PBEsol predicts that monoclinic ordered TiSi0.75Ge0.25 (space group C2/m) has a lowest ω_opt(Γ) (< 0 if imaginary) of 90.53 1/cm.
PBEsol gives rhombohedral In2CoNiSb2 (space group R3m) a DOS near EF (about ±0.2 eV) of 0.359 states/eV per atom, a GH of 43.24 GPa, an E_VRH of 113.6 GPa, an elastic stiffness c11 of 156.8 GPa, an elastic stiffness c12 of 72.03 GPa and an elastic stiffness c13 of 76.17 GPa.
r2SCAN+SOC predicts that orthorhombic ordered TaMo1.5W0.5 (space group Cmmm) has a ΔHf of -0.17 eV per atom.
optB88-vdW predicts that monoclinic LiAl2S3I (space group Cm) has an electron effective mass of 0.50 m0.